Q: What does r2SCAN give for Mn occupying Al sites at a symmetric tilt boundary in CsCl-type NiAl (Σ = 5, boundary plane (210), tilt axis [001]) (solute coverage 1.36 atoms/nm²) (remark: not checked against measurements)?
A: The segregation energy relative to the equivalent site in bulk NiAl (negative if bound), most stable site is -0.38 eV.